DFT results

Compound	Case	Theory	Result
Sc-doped monoclinic Hf0.5Zr0.5O2 (P21/c) with Sc on 6.25% of cation sites and charge-compensating vacancies on 1.56% of O sites	-3% biaxial strain relative to the polar phase's (001) plane, lowest-energy orientation for this phase, one Hf15Zr15Sc2O63 SQS cell	r²SCAN+rVV10	effective number of nearest neighbors of Sc 6.1; average first-shell bond length of Sc 2.101 Å; effective number of nearest neighbors of Hf 6.6; average first-shell bond length of Hf 2.097 Å; effective number of nearest neighbors of Zr 6.5; average first-shell bond length of Zr 2.109 Å
Sc-doped monoclinic ZrO2 (P21/c) with Sc on 6.25% of cation sites and charge-compensating vacancies on 1.56% of O sites	-3% biaxial strain relative to the polar phase's (001) plane, lowest-energy orientation for this phase, one Zr30Sc2O63 SQS cell	r²SCAN+rVV10	effective number of nearest neighbors of Sc 6.1; average first-shell bond length of Sc 2.100 Å; effective number of nearest neighbors of Zr 6.5; average first-shell bond length of Zr 2.111 Å; effective number of nearest neighbors of O 3.4; average first-shell bond length of O 2.110 Å